DFT results

Crystal, Case, Method, Highest occupied orbital eigenvalue εH [eV], E_LUMO (possibly a diffuse state) [eV], ΔE_solv (continuum model) [kJ mol⁻¹], Dipole moment relative to the centre of mass [D]
aqueous [Ce(C3H2O4)(OH)(H2O)4]⁺, "distorted pentagonal bipyramidal, singlet, ligand bound by 2 carboxyl O; ligand, in any protonation state: malonate", ωB97M-V/SMD//B3LYP-D4 with no outer waters, -10.173, -1.757, -576.1, 27.89
aqueous [Bi(C2H8N2)(OH)(H2O)4]²⁺, "distorted pentagonal bipyramidal, singlet, ligand bound by 2 amine N; ligand, in any protonation state: ethylenediamine", ωB97M-V/SMD//B3LYP-D4 with no outer waters, -10.250, 0.530, -852.9, 4.91